Computed values

When ScAlF6 in Fm-3m is calculated with DD-r²SCANH, the DD-r²SCANH direct–fundamental gap difference Eg,dir − Eg is 0.00 eV.
When AlZn2NaSe4 in R-3m is calculated with r²SCAN+rVV10, the cell volume per atom is 21.6 Å³/atom.
When Ba4SbSe2 in Cmmm is calculated with r²SCAN+rVV10, the maximum on-site magnetic moment is 0.05 Bohr magnetons.
We ran r²SCAN+U on Co2NiO6 in C2/m and found that its density is 4.84 g/cm^3 and its energy relative to competing phases is 168 meV atom⁻¹.
When Pb3Mg3TeO14P2 in P321 is calculated with DD-r²SCANH with spin-orbit coupling, the DD-r²SCANH direct–fundamental gap difference Eg,dir − Eg is 0.25 eV.
When ThCdBr6 in R-3 is calculated with r²SCAN+D4, the density is 5.19 g/cm^3.
When SnKAs in P63mc is calculated with DFT (PBE), the density is 3.91 g/cm^3, the energy relative to competing phases is 19 meV atom⁻¹ and the cohesive energy (E_coh) is 2.72 eV/atom.
We ran HSE06 hybrid DFT on cubic BAs in F-43m and found that its net spin moment is 0.00 μB per atom.
When Be3CuNa2P3 in P-6m2 is calculated with r²SCAN+rVV10, the calculated bandgap is 0.27 eV.
We ran DFT (PBEsol) on Zn4Sm3Li9 in P4/mmm and found that its cell volume per atom is 20.5 Å³/atom.
When PdO2 in P42/mnm is calculated with HSE06 hybrid DFT, the cell volume per atom is 10.4 Å³/atom.
When LaCoSi2 in Cmcm is calculated with r2SCAN meta-GGA (remark: the magnetic order is undecided), the net spin moment is 0.00 μB per atom.